Calculated properties

Ca2AuAs (Fm-3m), -1.5% biaxial strain in the (110) plane
functional: CHGNet 0.3.0 (machine-learned potential)
remark: without LO-TO splitting
top zone-centre optical mode: 151 cm^-1

Bi2S3Sb2Te3 (C2/m)
functional: PBE+D3(BJ)
remark: without LO-TO splitting
top zone-centre optical mode: 233 cm^-1

HfO6Pb2Zr (P4/mmm), at 6 GPa
functional: DFT (PBEsol)
remark: without LO-TO splitting
top zone-centre optical mode: 808 cm^-1

Hf2N4TiZr (P2/m)
functional: MACE-MPA-0 (machine-learned potential)
remark: without LO-TO splitting
top zone-centre optical mode: 538 cm^-1